Simulation summary

Formula & Space group & Case & Method & Remark & Result \\
\hline
half-Heusler yttrium platinum bismuth & - & neutral point defect V_Y, 24 atoms/cell & r2SCAN & - & theoretical electronic gap between occupied and empty levels 0.000 eV \\
D022 Ni3V & - & (100) surface plane, t_film = 3.5 Å & PBE & - & work function Φ 4.8 eV \\
TiGeO4 & Cmmm, #65 & (010) surface plane, t_film = 9.6 Å & MACE-MPA-0 (machine-learned potential) & - & surface energy per unit area 0.9 J/m^2 \\
NbPS & Immm, #71 & (001) surface plane, t_film = 18.0 Å & optB88-vdW & - & electronic density of states near the Fermi level (within about 0.2 eV) 0.421 states/eV per atom \\
PtGe2 & Pnnm & - & PBE & - & electronic density of states near the Fermi level (within about 0.2 eV) 0.339 states/eV per atom \\
zinc-blende InSb & F-43m & Sn substituting for In, 1 in 16 & PBE & - & lattice parameter along the a axis 6.656 Å; average bond length at the dopant site (4 nearest neighbors) 2.901 Å; relative change in volume per atom 0.733 % \\
WSSe & - & neutral point defect V_Se in a sheet, with -1% equibiaxial in-plane strain applied to a 36-atom cell & LDA & doubtful & electron affinity 4.1 eV \\
Mg2Ga3AlO8 & Cm & - & PBEsol & - & theoretical max. energy gap near E_F 2.560 eV; theoretical electronic gap between occupied and empty levels 2.560 eV \\
Sn2RbAsBr2 & P-6m2, #187 & point defect Se_Br, 1 in every 8 substituted & PBEsol & doubtful: the moment doesn't fit the electron count, so bands are partly filled on this k-mesh & net spin magnetisation per cell 0.704 μB; largest atomic spin magnetic moment 0.040 μB \\
ScSbSe2Te & R3m, #160 & free-standing 2D crystal, 1 layer thick & HSE06 & doubtful & ionization energy 6.3 eV \\
corundum V2O3 & R-3c & - & PBEsol+U & doubtful & electronic density of states near the Fermi level (within about 0.2 eV) 0.094 states/eV per atom \\
CuAu-ordered Ga2AsP & - & - & LDA & - & G_H 50.94 GPa; Young's modulus (Voigt–Reuss–Hill average) 126.5 GPa; ΔH_mix relative to GaP (F-43m) and GaAs (F-43m) 8.667 meV/atom; VRH Poisson's ratio 0.241; polycrystalline longitudinal elastic wave velocity v_l 5.539 km s⁻¹; S-wave velocity of the polycrystalline material 3.234 km s⁻¹ \\